Calculated properties

formula, symmetry, system, theory, remark, ionization potential [eV], experiment
zinc blende Si0.5Ge0.5, -, "(110) facet, 4.0 Å film, hydrogen-capped", LDA, -, 5.00, -
wurtzite InP, -, "(11-20) facet, 8.4 Å film", HSE06@PBE, -, 5.77, InP (F-43m): ionisation energy 5.7 eV (sum of gap and electron affinity)
YAP (YAlO3), -, "(100) facet, 10.7 Å film", LDA, -, 6.58, -
ScInAlN3, P3m1, "(11-20) surface, 6.2 Å film", PBEsol, -, 4.48, -
SiGe2N4, #11, "(010) facet, 7.6 Å film", PBEsol, -, 5.92, -
MoS2, -, "neutral sulfur-on-molybdenum antisite (S_Mo) in a sheet, 36-atom cell", PBE, -, 5.51, -
Sc2BiO4Br, P4/mmm, "(101) surface, 7.2 Å film", PBE, -, 5.39, -
ordered W0.5Mo0.5Te2, #8, "two-dimensional crystal, 2 layers", PBE+D3(BJ), doubtful, 4.70, -
Na2CdSnSe4, #12, "(010) facet, 6.0 Å film", revPBE, -, 4.33, -
Bi2Sb2S3Te3, #12, "two-dimensional crystal, 1 layer", HSE06@PBE, -, 5.67, -
HfGeTe4, #36, "(110) facet, 11.5 Å film", vdW-DF-cx, -, 4.74, -
MoTe2, -, sheet, LDA, -, 5.15, -